We ran PBE+D4 on As2SeTe2 (R-3m) and found that its E_f is -0.08 eV per atom.
We ran DFT (LDA) on MnFeNi₆ (P4/mmm) ((001) in-plane biaxial strain of -2.4%) and found that its D(E) averaged from about 0.2 eV below to about 0.2 eV above E_F is 0.902 states/eV per atom, its spin polarization P close to the Fermi level is -15.14 % and its largest on-site spin moment is 2.853 Bohr magnetons.